Calculated properties

optB86b-vdW on r²SCAN geometries run on Rh-Al compound RhAl [Pm-3m], Pt on the Al site, element-rich limits at μ_i = μ_i(pure element) or where a vacancy formation energy reaches zero, other compounds neglected (remark: not checked against measurements) finished: heat of solution of bulk platinum at the Rh-rich limit = 0.08 eV, heat of solution of bulk platinum at the Al-rich limit = 1.82 eV
LDA run on 8-formula-unit BaTiO3 perovskite supercell with 2 Bi substituted for Ba and 2 Sc for Ti, single SQS supercell, relaxed to zero stress, Cm symmetry, pseudocubic lattice with a ≤ b ≤ c, monodomain at 0 K, strain clamped (remark: the same calculation in r2SCAN+rVV10 missed its lab check; the field probably drives it into or near another form; the cell is polar, so this may be a frozen ferroelectric's response) finished: secant permittivity along b between ±1 MV/cm = 112, electric-field-induced polarisation at 1 MV/cm along the stiffer of +b and −b = 8.84 μC/cm², energy storage density at 1 MV/cm along b, in the stiffer direction = 5.08 J/cm³, ΔP_b from 0 to 1 MV/cm (E ∥ b, softer sense) = 10.81 μC/cm², stored energy density U under an electric field of 1 MV/cm in the more polarizable sense along b = 5.87 J/cm³
r²SCAN+rVV10 run on α-cristobalite SiO2(101) with 4.9 single silanols per nm², band of the symmetric Ru-C stretch of C bonded to O and Ru (mixed with the skeletal bend at CH bonded to two C and Ru; skeletal bend at C bonded to O and Ru; one mode per cell) at the reacting site after the step Ru(chd)(CO)3 → Ru(chd)(CO)2* + CO (chd = 1,3-cyclohexadiene), 1.6 nm² cell (remark: such values missed their lab check in r2SCAN+rVV10; the product may have lower forms) finished: harmonic vibrational frequency = 522 cm-1
LAK ΔSCF on r²SCAN geometries run on TiN(001)–amorphous Al2O3–TiN(001) junction, N atom (bonded to 6 Ti at 2.10 to 2.12 Å; 3.0 Å from the defect's centre; 2.1 Å into the electrode from the electrode's other outer plane) at O on N's site (4.2 Å into the electrode from the electrode's outer plane) in a stack (remark: atoms' shifts narrowly missed their lab check; one small model of the interface; the stack has a lower, rebuilt form) finished: N 1s chemical shift relative to the same atom in the absence of the defect = 0.10 eV